Simulation summary

monoclinic SnPTe3 (P2_1/m); PET-OMAD-S (machine-learned potential); atomic volume 28.8 Å^3/atom
trigonal Mn2Fe3Al4 (P-3m1), at 12 GPa; WC; calculated band gap 0.00 eV
monoclinic SrPb2SnTe3S (Pm), +2% uniaxial strain along [100], other dimensions held; HLE17 (remark: doubtful); hole effective mass (harmonic mean over directions) 0.235 m_e
CuAuAl2S4 (I-4), at 2 GPa; DFT-PBEsol; hole effective mass (harmonic mean over directions) 0.734 m_e
rhombohedral CoRh3Sb4S4 (R3); rSCAN (remark: doubtful: it includes the strain energy of another functional's geometry); ΔE_f -0.59 eV per atom
monoclinic Cu2HgGeSe3Te (Cm), +1.2% uniaxial strain along [010]; hybrid DFT (HSE06) (remark: doubtful); calculated min. direct gap 0.398 eV
CsSrBiBr6 (P-31c); TM (remark: doubtful: it includes the strain energy of another functional's geometry); ΔE_f -1.65 eV per atom
triclinic C5H6N2S5 (P-1); DFT (LDA); hole effective mass (harmonic mean over directions) 3.293 m_e
sigma-Ta2Al (P42/mnm); DFT-PBEsol; atomic volume 16.7 Å^3/atom
monoclinic ScS2 (C2/m); MACE-MPA-0 (machine-learned potential); atomic volume 20.0 Å^3/atom
ZrIrAl (P-62m); DFT (r2SCAN); atomic volume 17.3 Å^3/atom
tetragonal Fe2Co5Ni (I4/mmm); EAM (force field); C44 100.5 GPa; Poisson's ratio (Hill) 0.350; polycrystalline longitudinal elastic wave velocity v_l 5.203 km/s; v_t (polycrystal) 2.500 km/s; Debye temperature from elastic constants 373.7 K